[HSE] alpha-Ga2O3 (space group R-3c), W on Ga's site, charge +3: d_W–O (3 nearest O) = 1.83 Å, W–O bond-stretching force constant (3 nearest O neighbours) = 22.9 eV/Å², 4th to 6th shortest W–O interatomic distance = 2.02 Å, radial spring constant between tungsten and the 4th to 6th closest oxygen atoms = 5.5 eV/Å²